{"compound": "hydroxylated (010) surface of β-Ga2O3 with OH densities of 5.8 nm⁻² (terminal) and 5.8 nm⁻² (bridging)", "system": "Si atom (in C3H9Si; bonded to 3 C, and to O of the surface) of reacted SiMe3Cl (split into C3H9Si (on O) and Cl (on Ga)), adsorbed at a surface density of 0.73 × 10¹⁴ per cm²", "method": "r2SCAN ΔSCF on r2SCAN+rVV10 geometries", "remark": "not checked against measurements; other products may be lower", "Si 2p3/2 binding energy shift relative to Si bonded to 3 C and one Cl in gas-phase SiMe3Cl [eV]": -0.54, "ΔBE_initial(Si 2p3/2) vs. Si bonded to 3 C and Cl in gas-phase SiMe3Cl [eV]": 0.23, "final-state (screening) part of the Si 2p3/2 shift relative to Si bonded to 3 C and Cl in gaseous SiMe3Cl [eV]": -0.77}
{"compound": "gaseous trimethylsilane (SiHMe3)", "system": "Si atom (bonded to H and 3 C), one molecule in free space", "method": "CCSD(T) with a fixed core hole on r2SCAN+rVV10 geometries", "ΔEB(Si 2p3/2) relative to Si bound to 4 H in SiH4(g) [eV]": -1.10}
{"compound": "OH-terminated anatase TiO2(001) (4.7 terminal OH nm⁻²)", "system": "Si atom (in C4H12NSi; bonded to 2 H and N, and to O of the surface) of the adsorbed product of the step O-H* + SiH2(NEt2)2 → O-SiH2(NEt2)* + HNEt2, adsorbed at a surface density of 0.78 × 10¹⁴ per cm²", "method": "HSE06 ΔSCF on r2SCAN+rVV10 geometries", "remark": "not checked against measurements; the real surface's full reconstruction is left out; the product may have lower forms", "silicon 2p3/2 core-level binding-energy shift relative to gas-phase BDEAS Si bonded to 2 H and 2 N [eV]": 0.21}
{"compound": "clean (111) surface of platinum", "system": "Si atom (in C2H6Si; bonded to 2 C, and to 2 Pt of the surface) of the adsorbed product of the step SiMe3* → SiMe2* + Me* (earlier: SiMe3(NMe2) dissociates at its bond to NMe2), adsorbed at a surface density of 0.94 × 10¹⁴ per cm²", "method": "r2SCAN ΔSCF on r2SCAN+rVV10 geometries", "remark": "not checked against measurements; the program warned about the relaxation's electronic state; the product may have lower forms", "core-level Si 2p3/2 binding-energy shift (relative to Si bonded to N and 3 C in gaseous SiMe3(NMe2), after adding the adsorbate-free surface's work function) [eV]": -0.62, "initial-state part of the Si 2p3/2 shift (relative to Si bonded to N and 3 C in gaseous SiMe3(NMe2), after adding the adsorbate-free surface's work function) [eV]": 2.32, "final-state (screening) part of the Si 2p3/2 shift (relative to Si bonded to N and 3 C in gaseous SiMe3(NMe2), after adding the adsorbate-free surface's work function) [eV]": -2.94}
{"compound": "bare 4H-SiC(11-20)", "system": "Si atom (in Cl3Si; bonded to 3 Cl, and to C of the surface) of reacted SiCl4 (split into Cl3Si (on C and Si) and Cl (on Si)), coverage 0.93 per nm²", "method": "HSE06 ΔSCF on r2SCAN+rVV10 geometries", "remark": "not checked against measurements; other products may be lower; less sure, as electrons probably drifted into a level that the hole pulls down", "ΔEB(Si 2p3/2) relative to Si bound to 4 Cl in SiCl4(g) [eV]": -1.52}
{"compound": "AlN(0001) with three OH and one H2O per four outermost Al atoms, one on each", "system": "Si atom (bonded to 2 H and 2 Cl, and to O of the surface) of intact adsorbed SiH2Cl2, adsorbed at a surface density of 1.00 × 10¹⁴ per cm²", "method": "r2SCAN ΔSCF on r2SCAN+rVV10 geometries", "remark": "not checked against measurements; the slab has an unscreened polarization field; the surface is metastable, as it has a lower form; at best metastable, as a reacted form is lower; a bond of the surface opens", "ΔBE(Si 2p3/2) vs. Si bonded to 2 H and 2 Cl in SiH2Cl2(g) [eV]": -2.47, "initial-state term of the Si 2p3/2 BE shift against Si with bonds to 2 H and 2 Cl in SiH2Cl2 vapour [eV]": -1.16, "relaxation part of the Si 2p3/2 XPS chemical shift relative to silicon bonded to 2 hydrogen and 2 chlorine atoms in gas-phase SiH2Cl2 [eV]": -1.31}
{"compound": "α-cristobalite SiO2(101) with 4.9 OCH3 per nm²", "system": "Si atom (in Cl3Si; bonded to 3 Cl, and to O of the surface) of reacted SiCl4 (split into Cl3Si (on O) and CH3Cl (with CH3 from the slab, with no bond to the surface)), coverage 0.61 per nm²", "method": "PBEsol ΔSCF on r2SCAN+rVV10 geometries", "remark": "not checked against measurements; other products may be lower", "ΔEB(Si 2p3/2) relative to Si bound to 4 Cl in SiCl4(g) [eV]": -1.62}